First-principles data

crystal & symmetry & system & theory & remark & average electron effective mass [m_e] & measured \\
\hline
KO3Cl & Pnma & +2.25% shear strain between [001] and [100] & GLLB-SC & doubtful & 3.28 & - \\
BiSbO₄ & Cmmm & - & DFT-PBE & - & 0.37 & - \\
Al3P2As & P3m1 & - & r2SCAN+D3(BJ) & - & 0.32 & - \\
InB₇N₈ & Cmm2 & at 8 GPa & rev-vdW-DF2 & - & 0.74 & - \\
Ta₂HfMgO₈ & C2 & - & DFT-PBEsol & doubtful & 1.25 & - \\
Al₂GaYO₆ & R32 & - & DFT-PBEsol & - & 0.36 & - \\
TiO2 & P3221 & +1.6% biaxial strain in the (0001) plane & DFT-r2SCAN & - & 1.20 & unstrained TiO2 (anatase, I41/amd): electron mass = 1 m_e (single crystal) \\
Zn₄S₃O & Cm & +2.4% biaxial strain in the (010) plane & DFT-PBEsol & - & 0.14 & - \\
AlGaAs₂ & P3m1 & at 0.5 GPa & PBE+D4 & - & 0.06 & - \\
orthorhombic MgSiN2 & Pna21 & -1% biaxial strain in the (010) plane & DFT-PBEsol & - & 0.36 & - \\
AlLiBr₄ & P4̄m2 & - & PBE+D3 & - & 0.19 & - \\
paratellurite (TeO₂) & - & - & DFT-PBE & - & 0.80 & - \\
Al₄TeSe₂S & - & 2D slab & DFT-PBEsol & - & 0.45 & - \\
GaAgCs₂Cl₆ & P3̄m1 & - & PW91 & - & 0.76 & - \\
GeSiO4 & I-4m2 & on the lattice of SnSiO4 & DFT-PBE & - & 0.23 & - \\
Hf₂SrBaO₆ & P4/mmm & +1% uniaxial strain along [001], other dimensions held & DFT-r2SCAN & - & 0.49 & - \\